First-principles data

With r2SCAN, we obtain for Ag2ScAlO4 in P-3m1, No. 164 (T = 300 K) a lattice thermal conductivity κL of an individual 100 nm crystallite along the a axis of 14 W/mK, a b-axis κph within one 100 nm crystallite of 14 W/mK and an intragrain lattice thermal conductivity along c for a grain size of 100 nm of 11 W/mK.
Calculations on CdC2O4 in P21/c, No. 14 (T = 300 K) with r2SCAN yield a lattice thermal conductivity κL of an individual 100 nm crystallite along the a axis of 2.2 W/mK, a b-axis κph within one 100 nm crystallite of 1.7 W/mK and an intragrain lattice thermal conductivity along c for a grain size of 100 nm of 2.7 W/mK.
With r2SCAN+rVV10, we obtain for La4N2Te2Se in C2/m, No. 12 (T = 300 K) a lattice thermal conductivity κL of an individual 100 nm crystallite along the a axis of 1.6 W/mK, a b-axis κph within one 100 nm crystallite of 3.6 W/mK and an intragrain lattice thermal conductivity along c for a grain size of 100 nm of 1.3 W/mK.
Calculations on SrAlB3O7 in Cmme, No. 67 (T = 600 K) with r2SCAN yield a lattice thermal conductivity κL of an individual 100 nm crystallite along the a axis of 5.3 W/mK, a b-axis κph within one 100 nm crystallite of 5.6 W/mK and an intragrain lattice thermal conductivity along c for a grain size of 100 nm of 4.6 W/mK.
Calculations on ordered MoTe1.5Se0.5 in P3m1, No. 156 (T = 300 K) with r2SCAN+rVV10 yield a lattice thermal conductivity κL of an individual 100 nm crystallite along the a axis of 14 W/mK, a b-axis κph within one 100 nm crystallite of 14 W/mK and an intragrain lattice thermal conductivity along c for a grain size of 100 nm of 0.51 W/mK.
Calculations on Cu4CdZnSn2S8 in P-42m, No. 111 (T = 300 K) with r2SCAN yield a lattice thermal conductivity κL of an individual 100 nm crystallite along the a axis of 3.3 W/mK, a b-axis κph within one 100 nm crystallite of 3.3 W/mK and an intragrain lattice thermal conductivity along c for a grain size of 100 nm of 2.2 W/mK.
With r2SCAN+rVV10, we obtain for ordered BaSe0.25S0.75 in Cmmm, No. 65 (T = 600 K) a lattice thermal conductivity κL of an individual 100 nm crystallite along the a axis of 1.7 W/mK, a b-axis κph within one 100 nm crystallite of 1.6 W/mK and an intragrain lattice thermal conductivity along c for a grain size of 100 nm of 1.8 W/mK.
Calculations on BaC4O4 in I4/mcm, No. 140 (T = 300 K) with r2SCAN yield a lattice thermal conductivity κL of an individual 100 nm crystallite along the a axis of 2.1 W/mK, a b-axis κph within one 100 nm crystallite of 2.1 W/mK and an intragrain lattice thermal conductivity along c for a grain size of 100 nm of 3.0 W/mK.